DFT results

Within DFT-PBEsol, a neutral Y vacancy (3-fold site) in Sc2Y2Si3 (No. 187) (supercell size: 28 atoms) is found to have a mean outward NN displacement Δr around the defect of -0.299 Å and a maximum host-atom displacement Δr_max of 0.299 Å.
Within optB88-vdW, WNbS2Se2 (No. 8) is found to have a volume of 20.5 Å3/atom.
Within DFT-PBEsol, the PdTeSe(11-20) surface (No. 156) (5.9 Å thick film) is found to have a computed Eg of 0.00 eV.
Ga5N2PSbAs (No. 8) was studied in DFT-PBE, where its computed Eg equals 0.00 eV.
Within WC, the AlCu4(10-11) surface (No. 166) (9.2 Å thick film) (remark: doubtful) is found to have a Fermi-level density of states of 0.361 states/eV per atom.
the ZrN(10-10) surface (No. 194) (5.5 Å thick film) was studied in DFT-PBEsol, where its surface formation energy equals 2.28 J m⁻².
A neutral Se vacancy (site 1 of 3) in a sheet of HfSSe (supercell size: 27 atoms) was studied in SCAN, where its work function φ equals 4.90 eV.
Within DFT-r2SCAN, SnTiO4 (No. 65) (remark: doubtful: it includes the strain energy of another functional's geometry) is found to have a heat of formation of -2.63 eV per atom.
the AgBa2Sb(110) surface (No. 225) (11.6 Å thick film) was studied in DFT (LDA) (remark: doubtful: the gap is so narrow that the bands may be crossed or inverted), where its computed lowest direct bandgap equals 0.402 eV.
The (11-20) surface of FeCoNi (P3m1) (3.7 Å film) was studied in DFT-PBEsol, where its electronic DOS in a window of about ±0.2 eV centered on the Fermi energy equals 1.315 states/eV per atom, its spin polarization near the Fermi level equals -73.99 % and its maximum local spin moment equals 2.881 Bohr magnetons.
Within DFT-PBEsol, In2SnPb (I-42d) is found to have a volume of 27.7 Å3/atom.
Within PBE+D3(BJ), Cd4S3O (P-43m) is found to have a direction-averaged hole mass mh (harmonic mean) of 0.221 mₑ, a Hill shear modulus of 11.85 GPa, a Young's modulus (Voigt–Reuss–Hill average) of 33.56 GPa, a Γ-point frequency of the computational cell's topmost phonon branch of 380.4 cm^-1, an excess enthalpy over a mechanical mixture of F-43m CdO and F-43m CdS of 37.00 meV per atom and a ν (Hill average) of 0.416.